{"compound": "ScZrN2", "space_group": "P4/mmm", "system": "dilute Ga solute", "method": "r²SCAN", "remark": "it replaces Sc", "dissolution enthalpy under solute-saturated conditions [eV]": 1.92, "volume change [Å³ per solute atom]": -2.4}
{"compound": "monoclinic SrSeO3", "space_group": "P2_1/m, #11", "system": "fluorine incorporated on the oxygen sublattice (F_O), at (0.83, 0.25, 0.89) on a 2e lattice site", "method": "DD-RSH-CAM", "donor level (+/0) above Ev [eV]": 3.72, "donor level (+/0) below Ec [eV]": 3.07, "acceptor level (0/-) above Ev [eV]": 3.97, "acceptor level (0/-) below Ec [eV]": 2.82}
{"compound": "hexagonal BaNi9As5", "space_group": "P6_3/mmc, #194", "system": "Cu at infinite dilution", "method": "r²SCAN", "remark": "it replaces Ni; with a chemical potential of -0.41 eV for the replaced atom", "solution energy relative to the elemental solute [eV]": -0.03}
{"compound": "(001) tetragonal LaPt2In7 surface", "space_group": "I4/mmm, #139", "system": "terminated by 2 In over Pt and, on the other side, terminated by LaIn over 2 In", "method": "r²SCAN", "mean surface energy γ [J/m2]": 0.80, "mean direction-averaged surface stress (tensile positive) [N/m]": 1.4}
{"compound": "Ba2CdB6O12", "space_group": "R-3", "system": "(0001) surface, ending in Ba over 3 O", "method": "r²SCAN", "out-of-plane displacement of outer barium atoms (positive away from the slab centre) [Å]": -0.56}
{"compound": "(100) orthorhombic LaCrOS2 surface", "space_group": "Pnma, #62", "system": "terminated by S over Cr, from the bulk band edges", "method": "HSE", "electron affinity (EA) [eV]": 3.71}
{"compound": "V0.5Ti0.5O2", "space_group": "C2/m", "system": "random alloy", "method": "r²SCAN+U", "mean V–O NN distance [Å]": 1.92, "mean Ti–O NN distance [Å]": 1.94}
{"compound": "wurtzite AlN", "system": "zinc incorporated on the aluminum sublattice (Zn_Al)", "method": "r²SCAN with HSE06 band edges", "remark": "further charges may be stable", "acceptor level (0/-) above Ev [eV]": 1.30, "acceptor level (0/-) below Ec [eV]": 4.30, "measured": "AlN (wurtzite, P63mc): defect level above the valence band = 740 meV, or 0.74 eV (film, for Zn, acceptor, photoluminescence)"}